DFT results

compound, symmetry, case, functional, remark, result, experimental value
GeSiCSn, Cm, -, LAK, -, DOS near E_F (about ±0.2 eV) 0.034 states/eV per atom, -
PbCd2P2, P-4m2, same cell size and shape as Mg2PbP2, GGA-PBE, -, DOS near E_F (about ±0.2 eV) 0.446 states/eV per atom, -
ZnAg, P4/mmm, -, r²SCAN, -, DOS near E_F (about ±0.2 eV) 0.233 states/eV per atom; mean Fermi speed 15.14 10⁵ m/s, -
PbSrGeO4, P212121, biaxially strained by +2.25% in the (010) plane, HSE06@PBE, -, calculated band gap 4.83 eV, -
MnAg2GeS4, I-42m, -, GGA-PBE, not the ground state, m_e* 0.15 m_0, -
ZnMgO2, P3m1, -, AM05, -, enthalpy of formation -2.01 eV atom⁻¹, -
VHf7, P-6m2, -, r²SCAN, doubtful, DOS near E_F (about ±0.2 eV) 1.096 states/eV per atom, -
CoGe, R-3m, -, GGA-PBEsol, -, length of lattice vector a 2.791 Å; c-axis length 10.97 Å; mass density 8.859 g/cm3; mean NN distance 2.437 Å; shortest Ge–neighbor distance in the first coordination shell 2.437 Å; longest Ge–X distance (X = first-shell neighbor) 2.437 Å, "CoGe (Ni3Sn4 type, C2/m): density 8.24 g/cm³ (pycnometric)"